Simulation summary

According to revPBE, a neutral vacant S site (VS) in Co3S2Sn2 (R-3m) (supercell of 28 atoms) has a N(E) within ~0.4 eV of E_F of 0.591 states/eV per atom, a spin polarisation near the Fermi level of 7.71 %, a total spin moment m_s of the cell of 3.934 Bohr magnetons and a largest single-site spin moment (m_max) of 0.713 Bohr magnetons.
At the AM05 level, C3Ge2Si5 (P3m1) shows a N(E) within ~0.4 eV of E_F of 0.225 states/eV per atom.
According to PBEsol, SiZr2 (I4/mcm) has a N(E) within ~0.4 eV of E_F of 0.571 states/eV per atom.
According to revPBE, Pt replacing Cu (PtCu) in Al4CuTi (I-4m2) (substituted fraction x = 1/4) has a N(E) within ~0.4 eV of E_F of 0.424 states/eV per atom.
At the PBEsol level, C2N3Nb5 (P-6m2) shows a N(E) within ~0.4 eV of E_F of 0.422 states/eV per atom.
According to optB88-vdW, Ta replacing Nb (TaNb) (site 1 of 2) in MoNb2S8W (P3m1) (25% Ta doping) (remark: doubtful) has a N(E) within ~0.4 eV of E_F of 0.347 states/eV per atom.
At the PBEsol level, Zr replacing Nb (ZrNb) in A15 IrNb3 (substituted fraction x = 1/24) shows a N(E) within ~0.4 eV of E_F of 0.748 states/eV per atom.
According to optB88-vdW, GePb2 (I-4m2) has a N(E) within ~0.4 eV of E_F of 0.294 states/eV per atom.
According to r2SCAN+rVV10, Ir replacing Ru (IrRu) (next to 8 Ru and 4 Ta) in NbRu6Ta (P4/mmm) (substituted fraction x = 1/24) has a N(E) within ~0.4 eV of E_F of 1.055 states/eV per atom.
At the PBEsol level, Au5CuSn6 (R-3) shows a N(E) within ~0.4 eV of E_F of 0.333 states/eV per atom.
According to vdW-DF-cx, Mn substituting for W (site 4 of 4) in W4Ni3 (Fmm2) (12.5% Mn) has a N(E) within ~0.4 eV of E_F of 0.898 states/eV per atom, a spin polarisation near the Fermi level of 3.77 %, a total spin moment m_s of the cell of 1.741 Bohr magnetons and a largest single-site spin moment (m_max) of 1.922 Bohr magnetons.
At the WC level, Ni replacing Ru (NiRu) in orthorhombic B2Ru (substituted fraction x = 1/8) shows a N(E) within ~0.4 eV of E_F of 0.303 states/eV per atom.
At the LDA (VWN) level, Zn replacing Ni (ZnNi) (site 2 of 2) in CoNi3Si8 (Pmmm) (substituted fraction x = 1/6) shows a N(E) within ~0.4 eV of E_F of 0.292 states/eV per atom.
At the r2SCAN+rVV10 level, Sn substituting for Bi in NaBiH6 (R-3) (1 in 4) shows a N(E) within ~0.4 eV of E_F of 0.155 states/eV per atom.
According to PBE, Sn replacing As (SnAs) (next to 1 As, 2 Ni and 1 Pt) in As4NiPt (P21/c) (substituted fraction x = 1/16) has a N(E) within ~0.4 eV of E_F of 0.263 states/eV per atom.
According to PBE, Ag replacing Ru (AgRu) in Al6NiRu (P-6m2) (substituted fraction x = 1/4) has a N(E) within ~0.4 eV of E_F of 0.323 states/eV per atom.
At the PBEsol level, Li replacing Cu (LiCu) (site 5 of 6) in Al4Cu15 (P4/mmm) (6.67% Li doping) shows a N(E) within ~0.4 eV of E_F of 0.308 states/eV per atom.
According to LDA, Bi substituting for Ta in TaSe2 (P63/mmc) (1 in 8) (remark: doubtful) has a N(E) within ~0.4 eV of E_F of 0.565 states/eV per atom.
At the PBE level, neutral interstitial N (N_i) in fcc Ni (supercell of 27 atoms) shows a N(E) within ~0.4 eV of E_F of 1.517 states/eV per atom, a spin polarisation near the Fermi level of -57.60 %, a total spin moment m_s of the cell of 13.79 Bohr magnetons and a largest single-site spin moment (m_max) of 0.666 Bohr magnetons.
According to PBE, a neutral vacant Zr site (VZr) in CuSe4Zr2 (I41/amd) (supercell of 28 atoms) has a N(E) within ~0.4 eV of E_F of 0.202 states/eV per atom.
According to PBEsol, Sn replacing Zr (SnZr) (site 1 of 2) in HfN6Nb2Zr3 (P-6m2) (16.7% Sn doping) has a N(E) within ~0.4 eV of E_F of 0.320 states/eV per atom.
At the PBE level, Nb replacing Mo (NbMo) (site 2 of 2) in a sheet of Mo2ReS8W (16.7% Nb doping) shows a N(E) within ~0.4 eV of E_F of 0.172 states/eV per atom.
At the r2SCAN level, Zn replacing Si (ZnSi) (next to 2 Hf, 6 Si and 4 Ti) in HfSi8Ti3 (C2) (substituted fraction x = 1/24) shows a N(E) within ~0.4 eV of E_F of 0.240 states/eV per atom.
At the PBEsol level, Sb at a substitutional site (SbBi) in rhombohedral Bi (3.12% Sb doping) shows a N(E) within ~0.4 eV of E_F of 0.287 states/eV per atom.